Calculated properties

Within HSE06, Ba2CdIn2O6 (C2/m) is found to have a ΔEf of -1.6 eV per atom.
Rb2TeS2 (Cmc21) was studied in PET-OMAD-S+D3(BJ) (machine-learned potential), where its ΔEf equals -1.0 eV per atom.
CuNi2Al3 (No. 123) was studied in MS-PBEl, where its ΔEf equals -0.6 eV per atom.
CdSnAsSb (No. 160) (+4.5% uniaxial deformation along [0001]) was studied in HSE12, where its strain energy per atom equals 12.10 meV atom⁻¹ and its σ_uniaxial (tensile > 0) equals 2.506 GPa.
CaBi (No. 194) was studied in BEEF-vdW, where its volume per atom equals 36 Å3/atom.
NbRhSn (No. 216) was studied in RPA@r2SCAN, where its ΔEf equals -0.6 eV per atom.
MgIn2GeN4 (No. 121) was studied in PET-MAD-S 1.6 (machine-learned potential), where its GH equals 72.25 GPa, its Young's modulus E in the Hill approximation equals 185.9 GPa, its c11 equals 205.4 GPa, its c12 equals 109.2 GPa, its c13 equals 121.4 GPa and its c33 equals 189.3 GPa.
Within HSE06, Ta2CrRu (No. 123) is found to have a Debye temperature ΘD from the average sound velocity of 404.5 K.